Formula & Space group & Case & experimental value & Theory & Result \\
\hline
tetragonal AgHg2GaTe4 & I-42m & Cd-on-Hg substitution, 1 in every 8 substituted & - & B3LYP & calculated widest band gap in the vicinity of the Fermi level 0.802 eV; calculated highest occupied to lowest unoccupied eigenvalue gap 0.802 eV \\
6H-ZnS & - & Se-on-S substitution (site 1 of 3), 1 in every 24 substituted & undoped ZnS (6H, P63mc): band gap 3.84 eV & PBE0 & calculated widest band gap in the vicinity of the Fermi level 3.913 eV; calculated highest occupied to lowest unoccupied eigenvalue gap 3.913 eV \\
tetragonal ordered Rb0.5Li0.5Cl & P4/nmm & Br-on-Cl substitution (4-fold site), x_Br = 12.5% & - & hybrid DFT (HSE06) & calculated widest band gap in the vicinity of the Fermi level 5.571 eV; calculated highest occupied to lowest unoccupied eigenvalue gap 5.571 eV \\
Ba2Ga4PSe7 & P2 & far pair & - & hybrid DFT (HSE06) & calculated widest band gap in the vicinity of the Fermi level 1.018 eV; calculated highest occupied to lowest unoccupied eigenvalue gap 0.783 eV; total magnetic moment per cell 2 μ_B; maximum atom-resolved spin moment 0.457 μ_B; E(pair) − E(isolated defects) -0.002 eV \\